{"compound": "parallel bilayer of PtSe2 on HfSe2 with its upper layer shifted 5/6 of the cell's long diagonal from AbC CaB stacking", "system": "sites lettered from the bottom, anions in capitals, strained to a common lattice, AbC AbC is at 1/3", "method": "r2SCAN+rVV10", "remark": "not checked against measurements", "energy relative to AbC AbC stacking [meV per unit cell]": 61.07, "interlayer spacing between the facing atomic planes [Å]": 3.497, "electrostatic potential step (vacuum above minus below) [mV]": 29.3}
{"compound": "parallel bilayer of SnS2 on HfS2 midway between AbC AbC and AbC BcA stacking", "system": "sites labeled bottom to top, uppercase for anions and lowercase for cations, strained to the same lattice parameter", "method": "DFT (LDA)", "remark": "not checked against measurements", "energy relative to AbC AbC stacking [meV per unit cell]": 24.90, "interlayer spacing between the facing atomic planes [Å]": 2.966, "electrostatic potential step (vacuum above minus below) [mV]": -21.3}
{"compound": "monolayer of PtSe2 stacked on an identically oriented ZrS2 monolayer in the AbC BcA arrangement", "system": "sites labeled bottom to top, uppercase for anions and lowercase for cations, strained to the same lattice parameter", "method": "DFT (LDA)", "remark": "not checked against measurements", "energy relative to AbC AbC stacking [meV per unit cell]": 36.88, "interlayer spacing between the facing atomic planes [Å]": 2.912, "electrostatic potential step (vacuum above minus below) [mV]": 135.0, "interlayer shear mode of rigid layers [cm-1]": 13.4, "interlayer breathing mode of rigid layers [cm-1]": 34.1}
{"compound": "a parallel bilayer of HfS2 midway between AbC AbC and AbC BcA stacking", "system": "sites lettered from the bottom, anions in capitals", "method": "optB86b-vdW", "remark": "not checked against measurements; sensitive to the choice of valence shells", "energy relative to AbC AbC stacking [meV per unit cell]": 25.28, "interlayer spacing between the facing atomic planes [Å]": 3.110}
{"compound": "parallel bilayer of ZrSe2 in AbC CaB stacking", "system": "stacking listed bottom to top, anions in uppercase", "method": "r2SCAN+rVV10", "remark": "not checked against measurements", "energy relative to AbC AbC stacking [meV per unit cell]": 85.13, "interlayer spacing between the facing atomic planes [Å]": 3.689}
{"compound": "parallel bilayer of HfSe2 on ZrSe2 in AbC CaB stacking", "system": "sites labeled bottom to top, uppercase for anions and lowercase for cations, strained to the same lattice parameter", "method": "optB86b-vdW", "remark": "not checked against measurements; sensitive to the choice of valence shells", "energy relative to AbC AbC stacking [meV per unit cell]": 89.45, "interlayer spacing between the facing atomic planes [Å]": 3.600}
{"compound": "parallel bilayer PtS2 with AbC BcA stacking", "system": "stacking listed bottom to top, anions in uppercase", "method": "HSE06-D3(BJ) on r2SCAN+rVV10 geometries", "remark": "not checked against measurements; sensitive to the layer spacing, which this method didn't relax", "energy relative to AbC AbC stacking [meV per unit cell]": 61.06}
{"compound": "parallel bilayer of SnSe2 in AbC CaB stacking", "system": "stacking listed bottom to top, anions in uppercase", "method": "r2SCAN+rVV10", "remark": "not checked against measurements", "energy relative to AbC AbC stacking [meV per unit cell]": 84.91, "interlayer spacing between the facing atomic planes [Å]": 3.868}